crystal	symmetry	system	theory	result	measured
monoclinic LaAlSe3	C2/m, No. 12	As dopant on a Se site (next to 2 Al), 1 in 18	r2SCAN+D3(BJ)	total spin moment per cell 1 μB; maximum local spin moment 0.310 μB	-
tetragonal SnS2	I-42d, No. 122	Bi dopant on a Sn site, 1 in 10	DFT (PBEsol)	calculated largest gap near EF 1.115 eV; calculated E_gap (HOMO-LUMO) 0.203 eV	undoped SnS2 (hexagonal, P-3m1): band gap 2.22 eV (300 K)